Calculated properties

FeCo5Ge3 [P63/mcm] / PET-OMat-S (machine-learned potential) / elastic constant C44: 27.21 GPa / Poisson's ratio (Hill average): 0.376 / longitudinal speed of sound in a polycrystal: 5.205 km/s / transverse speed of sound in a polycrystal: 2.324 km/s / elastic Debye temperature: 342.7 K
NbMn8Co3 [P3m1] / SevenNet-0 (machine-learned potential) / elastic constant C44: 27.07 GPa / Poisson's ratio (Hill average): 0.366 / longitudinal speed of sound in a polycrystal: 4.991 km/s / transverse speed of sound in a polycrystal: 2.293 km/s / elastic Debye temperature: 342.9 K
V8Cd [I4/mmm] / PET-MAD-S 1.6 (machine-learned potential) / elastic constant C44: 41.28 GPa / Poisson's ratio (Hill average): 0.362 / longitudinal speed of sound in a polycrystal: 5.499 km/s / transverse speed of sound in a polycrystal: 2.557 km/s / elastic Debye temperature: 353.6 K
Sr4Te3 [#166] / PBEsol / elastic constant C44: 15.24 GPa / Poisson's ratio (Hill average): 0.275 / longitudinal speed of sound in a polycrystal: 3.254 km/s / transverse speed of sound in a polycrystal: 1.813 km/s / elastic Debye temperature: 176.4 K
LaCu2NaAs2 [#164] / PET-OMAD-S (machine-learned potential) / elastic constant C44: 25.97 GPa / Poisson's ratio (Hill average): 0.215 / longitudinal speed of sound in a polycrystal: 3.935 km/s / transverse speed of sound in a polycrystal: 2.372 km/s / elastic Debye temperature: 287.2 K
Cu2Ag2Co3 [#107] / EAM (force field) / elastic constant C44: 65.45 GPa / Poisson's ratio (Hill average): 0.357 / longitudinal speed of sound in a polycrystal: 4.523 km/s / transverse speed of sound in a polycrystal: 2.133 km/s / elastic Debye temperature: 301.3 K
Ti2O3 [#206] / PBEsol / elastic constant C44: 65.14 GPa / largest spin moment on one atom: 0.774 μB / Poisson's ratio (Hill average): 0.362 / longitudinal speed of sound in a polycrystal: 7.963 km/s / transverse speed of sound in a polycrystal: 3.702 km/s / elastic Debye temperature: 567.7 K; vs measured: Ti2O3 (α-Al2O3 type (trigonal), R-3c): Debye temperature = 691.7 K (single crystal, 296 K, from elastic constants, from Hill average moduli, ultrasonic pulse); Ti2O3 (α-Al2O3 type, R-3c): Poisson's ratio = 0.303 (300 K, Hill average of single-crystal constants, ultrasonic pulse), longitudinal speed of sound = 8.535 km/s (296 K, Hill average of single-crystal constants, ultrasonic pulse), transverse speed of sound = 4.529 km/s (300 K, Hill average of single-crystal constants, ultrasonic pulse)
MnAg2SO6 [#146] / SevenNet-0+D3(BJ) (machine-learned potential) / elastic constant C44: 8.23 GPa / Poisson's ratio (Hill average): 0.406
GaIn3N3As [P3m1] / PET-MAD-S 1.6 (machine-learned potential) / elastic constant C44: 33.63 GPa / Poisson's ratio (Hill average): 0.353 / longitudinal speed of sound in a polycrystal: 4.903 km/s / transverse speed of sound in a polycrystal: 2.335 km/s / elastic Debye temperature: 304.2 K
Ga3CuAs2Se2 [#115] / PBEsol / elastic constant C44: 45.26 GPa / Poisson's ratio (Hill average): 0.284 / longitudinal speed of sound in a polycrystal: 4.597 km/s / transverse speed of sound in a polycrystal: 2.525 km/s / elastic Debye temperature: 298.6 K
CrTi3Zr2 [#166] / PET-OMat-S (machine-learned potential) / elastic constant C44: 11.94 GPa / Poisson's ratio (Hill average): 0.407 / longitudinal speed of sound in a polycrystal: 4.673 km/s / transverse speed of sound in a polycrystal: 1.852 km/s / elastic Debye temperature: 237.7 K
Bi2CF2 [#164] / vdW-DF-cx / elastic constant C44: 42.93 GPa / Poisson's ratio (Hill average): 0.312